| Compound | Space group | Case | Functional | Remark | Result |
|---|---|---|---|---|---|
| gaseous acac | - | name: the neutral radical of the acetylacetonato ligand | binary-encounter-Bethe (BEB) theory on G0W0 levels//ωB97X-D3(BJ) | not checked against measurements | electron collisional ionisation rate coefficient in a Maxwellian plasma with kT_e = 2 eV 2.1e-16 m³/s; electron collisional ionisation rate coefficient in a Maxwellian plasma with kT_e = 3 eV 2e-15 m³/s; electron collisional ionisation rate coefficient in a Maxwellian plasma with kT_e = 5 eV 1.5e-14 m³/s; electron collisional ionisation rate coefficient in a Maxwellian plasma with kT_e = 10 eV 8.8e-14 m³/s |
| amorphous indium gallium oxide with an atomic In:Ga ratio of 3:1 | - | O atom (bonded to 3 In and 1 Ga; 3.79 Å from the defect) at interstitial H (charge -1; as a hydroxyl; nearest metals Ga at 2.3 Å, Ga at 2.4 Å, In at 2.8 Å, In at 3.0 Å and In at 3.1 Å) | LAK on r2SCAN geometries | such values missed their lab check; a learned potential made the glass; it may ionize in a larger cell; metals trap two of the electrons, and in HSE06 such forms are almost never as stable as charge +1 | ¹⁷O quadrupolar coupling constant C_Q -3.08 MHz |
| aqueous-phase HF2⁻ attack cleaving the Zr–N linkage of the Zr(OH)3-NHZr(OH)3 cluster representing an oxidized zirconium nitride surface | - | 3 additional explicit waters, etchant concentration 1 mol/L, via initial coordination of the entering group to the metal | ωB97M-V/C-PCM//B3LYP-D4 | this method missed its lab check; the change with temperature is unreliable; the metal has fewer neighbors than in many solids, so may react far more easily than its film; the metal may hold too few waters; ωB97M-V's barriers on metals are below measured ones; forms with a further bridge, which can be much lower, were left out | lg(k/s⁻¹) per bond from Eyring theory at 80 °C and c(etchant) = 1 mol/L 1.6 |
| hydrogen interstitial defect in a-In-Y-O, In/Y = 5/1 | - | per-site values, averaged | HSE06 + transition-state theory with r2SCAN prefactors | a learned potential made the glass; not checked against measurements; in r2SCAN it would probably ionise first at some sites | log10 of the hop rate (s⁻¹) for the lowest-barrier H jump between metal atoms, charge state -1, 100 °C 2.1; log10 of the hop rate (s⁻¹) for the lowest-barrier H jump between metal atoms, charge state -1, 250 °C 5.2; log10 of the hop rate (s⁻¹) for the lowest-barrier H jump between metal atoms, charge state -1, 400 °C 6.9 |
| hydroxylated (-111)-oriented monoclinic HfO2 surface with 2.3 × 10¹⁴ terminal and 2.3 × 10¹⁴ bridging OH per cm² | - | band of the C-C stretch of CH3 bonded to C (mixed with the rock of CH3 bonded to C; skeletal bend at S bonded to C and two Hf; the higher in wavenumber of 2 such; one mode per cell) at the reacting site after the step OH* + EtSH → SEt* + H2O, slab model with a cell area of 1.3 nm² | r2SCAN+rVV10 | the product may have lower forms | d_avg of the bonds involved in the stretching mode 1.519 Å; interatomic force constant along the bond axis, from the Cartesian Hessian 18.8 eV/Å²; proportion of the band due to the named motion 49 % |
| HCOO adsorbed on Mo(110) precovered with 1.7 (CH3)3CN per nm² | - | 1.75 nm² cell | RPBE//rev-vdW-DF2 | the same calculation in rev-vdW-DF2 missed its lab check on clean surfaces; the clean surface's cell may differ in width | adsorption energy difference from the bare surface (positive if weaker) -0.10 eV |
| low-cristobalite SiO2 (101) facet terminated by single silanols at 4.9/nm² | - | C atom (in C2H6NSb; bonded to 3 H and N; one of 2 alike) of the adsorbed product of the step O-Sb(NMe2)2* + H → O-Sb(NMe2)* + HNMe2 (earlier: Sb(NMe2)3 binds at O-H and loses NMe2 as HNMe2), areal coverage of 0.61 per square nanometer | r2SCAN+rVV10 | the product may have lower forms | smallest bond length d(C–H) 1.09 Å; longest C-H bond distance 1.10 Å; bond length d(C-N) 1.45 Å; vertical position with respect to the top non-H surface atom prior to adsorption 1.2 Å |
| a-InGaZnO (In:Ga:Zn = 1:1:2) | - | O atom (neighbours Zn at 1.82 Å (which has 4 O), Zn at 1.91 Å (4 O), In at 2.14 Å (6 O)), defect-free, melt-quenched sample 8, broadened by 1 eV, energy scale aligned to the experimental peak of ZnO | r2SCAN with half a core hole | not checked against measurements; a learned potential made the glass | O K-edge σ_abs at peak 1 of 4 0.78 Mb; X-ray absorption cross-section σ at the 2nd of 4 O K-edge peaks 1.19 Mb; O K-edge absorption cross section at the 3rd of 4 peaks 0.71 Mb; oxygen K-edge X-ray absorption cross section at peak 4 of 4 0.50 Mb |
| cubic yttrium oxide | Ia-3, cubic | Bi(Y) center, Y site with 6 O ligands, mean bond length 2.28 Å, net spin moment 0 μB when the charge is 0 and 1 μB when it is -1 | HISS | one charge is never the lowest (negative U); such values missed their lab check | vertical photoionization energy for electron emission from charge state -1 2.47 eV |
| regular Ge-Ge bond near the GeO2/Ge(001) interface (model 2) | - | 0.0 Å into the Ge from interface 1, total charge +1, reaction: Ge-H-Ge → Ge-Ge + H on a nearby anion | HSE06 hybrid DFT | one path at one site in one model; not checked against measurements | activation energy of the forward reaction 1.37 eV |
| clean β-Ga2O3(010) slab | - | Al atom (in AlCl2; bonded to 2 Cl, and to 2 O of the surface) of reacted AlCl3 (split into AlCl2 (on Ga and O) and Cl (on Ga)), areal coverage of 0.73 per square nanometer | PBEsol ΔSCF on r2SCAN+rVV10 geometries | not checked against measurements; the surface is metastable, as it has a lower form; other products may be lower | Al 2p3/2 core-level shift with respect to Al bound to 3 Cl atoms in gaseous AlCl3 -1.82 eV |
| bare TiO2 anatase (101) surface | - | N atom (in C8H24N4Ta; bonded to 2 C and Ta) of the adsorbed product of the step Ta(NMe2)5 → Ta(NMe2)4* + NMe2*, areal coverage of 0.86 per square nanometer | r2SCAN ΔSCF on r2SCAN+rVV10 geometries | not checked against measurements; the product may have lower forms | N 1s core-level shift referenced to N with 2 C neighbours and one Ta neighbour in Ta(NMe2)5 vapour, averaged over 5 such atoms 1.05 eV; initial-state contribution to the N 1s core-level binding-energy shift relative to N bonded to 2 C and Ta in gaseous Ta(NMe2)5, averaged over 5 such atoms 2.25 eV; relaxation contribution to the N 1s BE shift relative to N bonded to 2 C and Ta in the free Ta(NMe2)5 molecule, a mean over 5 such atoms -1.20 eV |